Computed values

| compound | symmetry | system | functional | volume per atom [Å^3/atom] |
|---|---|---|---|---|
| intermetallic FePt6Ni | P4/mmm, no. 123 | under biaxial strain of -2% in the (001) plane | SevenNet-l3i5 (machine-learned potential) | 14.4 |